Computed values

Task: estimate the PET-MAD-S 1.6 (machine-learned potential) result for rhombohedral Zn3Hg2SeTe4(11-20) in No. 160 (4.4 Å film).
Answer: surface energy 0.23 J m-2

Q: What does r²SCAN+D3(BJ)-ATM give for the neutral O self-interstitial (O_i) in cubic Sr3GeO5 in No. 215 (36-atom cell, from the pure elements)?
A: The formation energy E_f is -0.24 eV.

Q: What does PET-OMat-S (machine-learned potential) give for rhombohedral Nb3TaS8 in No. 160 (remark: doubtful: it includes the strain energy of another functional's geometry)?
A: The ΔE_mix vs. R3m TaS2 and R3m NbS2 is 1.283 meV per atom.

Q: What does MS2 give for vanadium-site Mn (Mn_V) in karelianite (V2O3) (25% Mn) (remark: doubtful: the run may have ended in a false, metastable or unconverged electronic or spin state)?
A: The density of electronic states g(E) within roughly 0.4 eV on either side of the Fermi level is 0.623 states/eV per atom, the spin polarization ratio near the Fermi energy is 15.76 %, the total spin magnetic moment of the cell is 6.342 μB and the maximum site-projected spin moment is 1.717 μB.

Q: What does r²SCAN+D3(BJ) give for the (10-10) surface of LaAg3Sb2 in P-3m1 (16.0 Å film)?
A: The surface energy is 1.08 J m-2.

Task: estimate the SCAN result for orthorhombic NiCoB2 in No. 38 (remark: doubtful: it includes the strain energy of another functional's geometry).
Answer: ΔE_mix vs. Cmcm CoB and Cmcm NiB 8.701 meV per atom

Task: estimate the GGA-PBEsol result for Si-site Li (LiSi) in tetragonal SiO2 in No. 122 (12.5% Li).
Answer: total spin magnetic moment of the cell 3 μB and maximum site-projected spin moment 0.498 μB

Task: estimate the HSE result for tetragonal Au3PdHf2(110) in No. 99 (7.4 Å film).
Answer: density of electronic states g(E) within roughly 0.2 eV on either side of the Fermi level 0.431 states/eV per atom

Task: estimate the r²SCAN result for hexagonal Bi2GaZr6(10-10) in No. 189 (13.3 Å film).
Answer: mean distance to the closest neighbouring atom 2.859 Å, slab thickness d between the centres of the outermost atoms 11.38 Å and shortest interatomic distance 2.707 Å

Q: What does r²SCAN give for RhNi3Ag2 in P1 (remark: doubtful: the cells may differ in a second way, such as a distortion that only some of them made, so their differences needn't come from the stated change)?
A: The density of electronic states g(E) within roughly 0.4 eV on either side of the Fermi level is 0.916 states/eV per atom, the spin polarization ratio near the Fermi energy is -55.39 % and the maximum site-projected spin moment is 0.816 μB.

Task: estimate the GGA-PBEsol result for a neutral Cu antisite on the Mo site (CuMo) (next to 9 Al and 3 Cu) in trigonal Al9CuMo2 in No. 149 (36-atom cell).
Answer: density of electronic states g(E) within roughly 0.4 eV on either side of the Fermi level 0.345 states/eV per atom

Task: estimate the GGA-PBEsol result for Ti-site vanadium (next to 8 Rh and 4 Ti) in tetragonal Rh2IrTi3 in No. 123 (1 in 12) (remark: doubtful).
Answer: total spin magnetic moment of the cell 1.339 μB